Calculated properties

compound, symmetry, functional, net magnetization [μ_B/atom]
hexagonal RbMgI₃, "P6₃/mmc, no. 194", r2SCAN+rVV10, 0.0
orthorhombic Hf₂SnO₅, "Amm2, no. 38", r2SCAN meta-GGA, 0.0